Simulation summary

compound; symmetry; system; method; remark; result
reaction H₃PO₄ + GeF(OH)₃ → HF + P(O)(OH)₂(OGe(OH)₃) in water; -; 1 M undissociated species in pure water, implicit solvent only; r²SCAN-D4/SMD//B3LYP-D4; "checked against only a few measurements; the continuum hydrates HF too weakly"; ΔG of reaction (25 °C) 31.0 kJ/mol
sapphire (aluminum oxide); -; hydrogen–magnesium defect pair (Hᵢ–Mg_Al), charge +2, C1 symmetry, local vibrational mode: the highest of 3, mainly a stretch of O-H; DFT (r2SCAN); -; "proportion of the vibrational mode's kinetic energy localised on the hydrogen of the defect 0.94; mode kinetic energy fraction on O at 1.00 Å from the defect's H 0.06; inclination to the c axis of the motion of the hydrogen atom in the defect 37 deg"
interstitial F in loosely packed, low-density amorphous InGaZnO₄ (5.53 g/cm³); -; fluoride site in the -1 state, F–cation distances 2.02 Å (Zn) and 2.31 Å (In), E_F at the CB edge, ref. ½F₂; hybrid DFT (HSE06); "a learned potential made the glass; not checked against measurements; one site in one model"; E^f (q = -1) -3.87 eV
AlSb; F-43m; Cl on Sb's site; r²SCAN+rVV10 with HSE06 band edges; -; most positive stable charge state 2 e
baddeleyite-type hafnia; -; substitutional cobalt on the hafnium site (Co_Hf), total spin moment of 4 μB in the -1 charge state and 3 μB in the -2 charge state; DD-r²SCAN; such barriers missed their lab check, and real ones can be far lower; activation barrier for capture of an electron at charge -1, Marcus model 2.23 eV
free-standing rutile (P42/mnm) TiO₂(001) slab with 10 cation layers; -; (2×2) cell, 12 H₂O(ads)/84 Å² on each side; r²SCAN+rVV10; "not checked against measurements; some molecules are loosely bound and turn easily; sensitive to the arrangement of H"; "mean cation q_Bader (cation layer 7 from the higher-E_vac face) 2.37 e; mean cation q_Bader (cation layer 8 from the higher-E_vac face) 2.37 e; mean cation q_Bader (cation layer 9 from the higher-E_vac face) 2.37 e; mean cation q_Bader (cation layer 10 from the higher-E_vac face) 2.37 e"
In₂O₃ in the amorphous phase; -; In atom (bonded to 6 O at 2.12 to 2.32 Å), pristine structure from quench run 3; r²SCAN with semicore states; "such values missed their lab check, which had only other elements; a learned potential made the glass; the sign means little, as η is near 1"; indium-115 quadrupolar coupling C_Q -158 MHz
Ge-doped monoclinic ZrO₂ (P21/c) with 3.12% of cation sites substituted; -; fully relaxed, single Zr₃₁GeO₆₄ SQS; hybrid DFT (HSE06); -; "direction-averaged clamped-strain static permittivity 19.2; minimum principal static dielectric constant (clamped, constant strain) 16.5; intermediate principal static κ at fixed strain 19.7; largest eigenvalue of the static dielectric tensor at fixed strain 21.5"
Co at the (10-11)[1-210] symmetric tilt grain boundary in hcp Ru; -; substituting on the most open Ru site, one solute atom per 0.66 nm²; DFT (r2SCAN); this method missed its lab check; solute binding energy relative to a substitutional site in bulk Ru, negative if bound 0.10 eV
amorphous InGaZnO_x (In/Ga/Zn molar ratio 2/2/1); -; O atom (bonded to 3 Ga at 1.85 to 2.02 Å), pristine structure from quench run 5; r²SCAN with semicore states; "such values missed their lab check; a learned potential made the glass"; ¹⁷O NMR quadrupolar coupling parameter C_Q 4.13 MHz
amorphous In-Ga-Zn oxide (In:Ga:Zn = 4:2:3); -; "O atom (neighbours Ga at 1.91 Å (which has 4 O), Zn at 2.00 Å (3 O), In at 2.13 Å (5 O); 2.35 Å from the defect) at an O vacancy holding one H (charge -1; as H on metal; the missing O was bonded to 1 In, 1 Ga and 2 Zn; nearest metals Zn at 1.6 Å, In at 2.0 Å, In at 2.2 Å, Zn at 2.3 Å and Ga at 3.0 Å)"; r²SCAN ΔSCF; "not checked against measurements; a learned potential made the glass; it may ionize in a larger cell; metals trap two of the electrons, and in HSE06 such forms are almost never as stable as charge +1; without the cell's charged background, about 0.2 eV higher per unit of positive charge"; O 1s chemical shift in binding energy, referenced to the average of all O sites in the defect-free film -0.37 eV
benzene adsorbed on α-cristobalite SiO2(101) with 4.9 single silanols per nm²; -; coverage 0.61 per nm², intact; HSE06-D3//r²SCAN+rVV10; the same calculation in r2SCAN+rVV10 missed its lab check; ΔE_ads (negative means binding) -0.60 eV